| Compound | Symmetry | Case | Method | Remark | Result | measured |
|---|---|---|---|---|---|---|
| Sr₆Ag₃AlSn₂ | C2 | +2% strain along the [001] axis, no transverse cell relaxation | DFT (PBEsol) | - | DOS within ~0.4 eV of EF 0.704 states/eV per atom; strain-induced change in total energy 2.357 meV atom⁻¹; stress along the uniaxial loading direction (positive for tension) 1.134 GPa | - |
| Au5InP | P4/mmm | - | DFT (PBEsol) | - | bulk modulus B 132 GPa | - |
| strontium dioxide (SrO₂) | C2/c | - | DFT (r2SCAN) | - | a-axis lattice constant 7.252 Å; b 3.824 Å; c-axis lattice parameter 7.454 Å; calculated density 4.386 g/cc; mean distance to the closest neighbouring atom 1.854 Å; angle β between the conventional lattice vectors a and c 118.8 ° | SrO2 (tetragonal, I4/mmm): density = 4.78 g/cm³ (298 K) |
| Hg4SSe3 | P-43m | - | DFT (PBEsol) | - | V/N 28.1 Å^3/atom | - |
| AuAsS | Pnma | - | hybrid DFT (HSE06) | - | calculated band gap 0.00 eV | - |
| Cs4Cu2AuAg | Pmm2 | - | DFT (r2SCAN) | - | E_form 0.09 eV atom⁻¹ | - |
| GaPSSe3 | P1 | +0.5% biaxial strain in the (001) plane | DFT (r2SCAN) | - | εs 8.7 | - |
| Ti₂Sn₃C₅ | P3m1 | - | GLLB-SC | - | average electron effective mass 0.75 m0 | - |
| Ba2RuAlO6 | Fm-3m | +3% shear strain between [110] and [001] | DFT (r2SCAN) | not the ground state; without LO-TO splitting | highest optical phonon frequency at Γ 724 1/cm | - |
| InGaBP3 | P3m1 | - | MN15 | - | calculated band gap 2.53 eV | - |
| Rb₂CdZnP₂ | P6̄m2 | - | hybrid DFT (HSE06) | - | V/N 28.7 Å^3/atom | - |
| Sn2Se | P63/mmc | - | DFT (r2SCAN) | - | E_form -0.02 eV atom⁻¹ | - |